Computed values

Task: estimate the r2SCAN result for full-Heusler AlCo2Mn.
Answer: cell volume per atom 11.3 A^3/atom

Q: What does r2SCAN give for CrAu5 in C2/m (+1% uniaxial strain along [001])?
A: The DOS within ~0.4 eV of E_F is 0.341 states/eV per atom and the max. atomic spin moment m_s is 3.899 μ_B.

Task: estimate the MGGAC result for TiCsSe2 in #15.
Answer: magnetization M 0.25 Bohr magnetons per atom

Q: What does LDA give for TiSnO4 in #9 (remark: doubtful)?
A: The hole conductivity effective mass (directional harmonic mean) is 4.383 m_0.

Q: What does PBEsol give for Al3Rh4W in #139?
A: The ΔE_f is -0.66 eV atom⁻¹.

Q: What does PET-OMat-S (machine-learned potential) give for SnBiPd in #160?
A: The cell volume per atom is 25.0 A^3/atom.

Q: What does SOGGA11 give for RhTa4Si in #97?
A: The ΔE_f is -0.45 eV atom⁻¹.

Task: estimate the WC result for CoB in #194.
Answer: DOS within ~0.2 eV of E_F 0.195 states/eV per atom and ⟨v_F⟩ 5.339 10⁵ m/s

Task: estimate the PBEsol result for CuNiLa2Ge2 in #187 (under biaxial strain of +1% in the (0001) plane).
Answer: DOS within ~0.2 eV of E_F 0.795 states/eV per atom and average in-plane stress (σ_xx + σ_yy)/2 (tensile > 0) 1.443 GPa

Q: What does PET-OMat-S (machine-learned potential) give for Ba4AgP in P2/m?
A: The lowest q = 0 optical phonon frequency ν_opt (minus sign if imaginary) is 33.36 cm⁻¹.

Q: What does PBEsol give for ilmenite-type ZnGeO3 in R-3 (+1.5% shear strain between [1-100] and [0001]) (remark: doubtful)?
A: The hole conductivity effective mass (directional harmonic mean) is 2.155 m_0.

Q: What does r2SCAN give for Ni5Cu4In2Sb in P3m1?
A: The cell volume per atom is 13.3 A^3/atom.

Q: What does PBEsol give for YAgTeSe in P2/m (remark: doubtful: the gap is so narrow that the bands may be inverted)?
A: The conduction-band effective mass is 0.23 m_0.

Q: What does MS2 give for AlSrGeH in #156 (under biaxial strain of +1% in the (10-10) plane)?
A: The conduction-band effective mass is 0.27 m_0.

Q: What does MS2 give for InAuSb in F-43m?
A: The ΔE_f is -0.10 eV atom⁻¹.

Task: estimate the rev-vdW-DF2 result for O in #63.
Answer: median energy of optical transitions 2.134 eV